First-principles data

With r²SCAN+rVV10, we obtain for tetragonal AgBaBi$_2$Mg (I$\bar{4}$m2, tetragonal) an interband ε2 (3 eV) of 14 and an interband ε2 (5 eV) of 6.8. Calculations on triclinic C$_{20}$H$_{13}$F$_3$N$_2$O$_2$ (P$\bar{1}$, triclinic) with r²SCAN+rVV10 yield a nearest neighbours (C–H) of 1.08 Å, a nearest neighbours (C–O) of 1.22 Å, a nearest neighbours (O–N) of 1.26 Å, a nearest neighbours (N–N) of 1.28 Å, a nearest neighbours (C–F) of 1.34 Å and a nearest neighbours (C–C) of 1.38 Å. Calculations on trigonal Cl$_6$Mg$_2$Pb (P$\bar{3}$1m, trigonal) with r²SCAN+rVV10 yield a mean Bader charge (Pb) of 1.39 e, a mean Bader charge (Mg) of 1.74 e and a mean Bader charge (Cl) of -0.81 e. With DFT (r2SCAN), we obtain for orthorhombic Ga$_6$Ni$_6$Sc (Immm, orthorhombic) a plasma frequency of 3.63 eV, a rms Fermi velocity of 3.45 ×10⁵ m/s, a resistivity times mean free path of 15.1 ×10⁻¹⁶ Ω m², a lowest plasma frequency of 2.58 eV, a highest plasma frequency of 4.98 eV and a resistivity times mean free path along best axis of 9.27 ×10⁻¹⁶ Ω m². With r²SCAN+rVV10, we obtain for monoclinic C$_{16}$H$_{17}$NO$_4$SZn (P2$_1$, monoclinic) an electrons per atom (filled shells, C 2p) of 2.8, a band centre from the valence band top (filled shells, C 2p) of -5.29 eV, an electrons per atom (filled shells, O 2p) of 4.8, a band centre from the valence band top (filled shells, O 2p) of -3.98 eV, an electrons per atom (filled shells, S 3p) of 2.6 and a band centre from the valence band top (filled shells, S 3p) of -5.21 eV. With DFT (r2SCAN), we obtain for monoclinic InNb$_2$Ti$_4$ (C2/m, monoclinic) a magnetisation of 0.43 T and a spin polarisation at Fermi level of 16 %. Calculations on triclinic C$_{18}$H$_{12}$O$_{14}$Y$_2$ (P$\bar{1}$, triclinic) with r²SCAN+rVV10 yield a mean Bader basin volume (Y) of 12.0 Å³, a mean Bader basin volume (H) of 4.6 Å³, a mean Bader basin volume (C) of 9.2 Å³ and a mean Bader basin volume (O) of 15.9 Å³. With DFT (r2SCAN), we obtain for monoclinic Ba$_2$O$_6$PaRb$_3$ (C2/m, monoclinic) a field gradient Vzz (Ba) of 18.5 ×10²¹ V/m², a field gradient's asymmetry (Ba) of 0.02, a quadrupole coupling size (Ba) of 106 MHz, a highest NQR line (Ba) of 52.9 MHz, a field gradient Vzz (Pa) of 21.2 ×10²¹ V/m² and a field gradient's asymmetry (Pa) of 0.01. With r²SCAN+rVV10, we obtain for triclinic C$_{10}$H$_6$N$_4$O$_5$Zn (P$\bar{1}$, triclinic) a formation energy of -0.4 eV/atom. With r²SCAN+U, we obtain for trigonal CsF$_6$NpTl (P312, trigonal) a nearest neighbours (Np–F) of 2.18 Å, a nearest neighbours (Tl–F) of 2.78 Å and a nearest neighbours (Cs–F) of 3.03 Å. Calculations on hexagonal AsC$_2$Ta$_4$Zn (P$\bar{6}$m2, hexagonal) with DFT (r2SCAN) yield a resistivity times mean free path along worst axis of 18.6 ×10⁻¹⁶ Ω m². Calculations on orthorhombic AlPt$_2$Ti (Pmmm, orthorhombic) with DFT (r2SCAN) yield an elastic constant (C11) of 227 GPa, an elastic constant (C12) of 150 GPa, an elastic constant (C13) of 202 GPa, an elastic constant (C22) of 386 GPa, an elastic constant (C23) of 109 GPa and an elastic constant (C33) of 320 GPa. With r²SCAN+rVV10, we obtain for monoclinic Ba$_4$Br$_2$Si$_3$ (P2$_1$/c, monoclinic) an electron density of states mass of 6.6 m_e, an effective density of conduction states at 300 K of 4.3e+20 per cm³, a distance to the next conduction band of 0.00 eV, a hole mass of 1.3 m_e, a hole density of states mass of 2.4 m_e and an effective density of valence states at 300 K of 9.3e+19 per cm³. With r²SCAN with spin–orbit coupling, we obtain for monoclinic Br$_6$CsI (C2/m, monoclinic) a valence spin splitting of 0.00 meV, a valence spin splitting coefficient α of 0.00 eV Å, a conduction spin splitting of 0.00 meV and a conduction spin splitting coefficient α of 0.00 eV Å. Calculations on monoclinic GeO$_3$Sn (C2/c, monoclinic) with DFT (r2SCAN) yield a volume of 15 Å³/atom. Calculations on hexagonal NbGe$_2$ (niobium digermanide) (P6$_4$22, hexagonal) with DFT (r2SCAN) yield a plasma frequency of 3.44 eV, a rms Fermi velocity of 3.81 ×10⁵ m/s, a resistivity times mean free path of 17.8 ×10⁻¹⁶ Ω m², a lowest plasma frequency of 3.29 eV, a highest plasma frequency of 3.71 eV and a resistivity times mean free path along best axis of 17.6 ×10⁻¹⁶ Ω m². With r²SCAN+rVV10, we obtain for tetragonal AcISe (P4/nmm, tetragonal) a nearest neighbours (Ac–Se) of 3.10 Å and a nearest neighbours (Ac–I) of 3.57 Å. With r²SCAN+rVV10, we obtain for monoclinic C$_{12}$H$_{10}$Cu$_2$N$_4$O$_8$ (P2$_1$/c, monoclinic) an electrons per atom (filled shells, Cu 3d) of 9.3, a band centre from the valence band top (filled shells, Cu 3d) of -1.92 eV, an electrons per atom (filled shells, C 2p) of 2.2, a band centre from the valence band top (filled shells, C 2p) of -6.03 eV, an electrons per atom (filled shells, O 2p) of 4.7 and a band centre from the valence band top (filled shells, O 2p) of -3.51 eV. Calculations on rhombohedral Cd$_2$O$_8$Pd$_3$ (R$\bar{3}$m, rhombohedral) with DFT (r2SCAN) yield a volume of 13 Å³/atom. With DFT (r2SCAN), we obtain for orthorhombic Cu$_2$Lu (Imma, orthorhombic) a resistivity times mean free path along worst axis of 15.3 ×10⁻¹⁶ Ω m². With r²SCAN+rVV10, we obtain for Zr2CBi2 (R-3m) a mean Bader basin volume (Zr) of 14.3 Å³, a mean Bader basin volume (C) of 15.2 Å³ and a mean Bader basin volume (Bi) of 34.6 Å³. With DFT (r2SCAN), we obtain for monoclinic Al$_5$FrS$_8$ (C2/m, monoclinic) an electrons per atom (filled shells, Al 3p) of 1.7, an electrons per atom (filled shells, S 3p) of 4.8 and a band centre from the valence band top (filled shells, S 3p) of -2.28 eV. With DFT (r2SCAN), we obtain for LiIrB (Fddd) an elastic constant (C11) of 236 GPa, an elastic constant (C12) of 151 GPa, an elastic constant (C13) of 140 GPa, an elastic constant (C22) of 261 GPa, an elastic constant (C23) of 93.4 GPa and an elastic constant (C33) of 297 GPa. Calculations on La2OsO5 (I4/m) with DFT (r2SCAN) yield a cohesive energy with spin-orbit coupling of 6.55 eV/atom.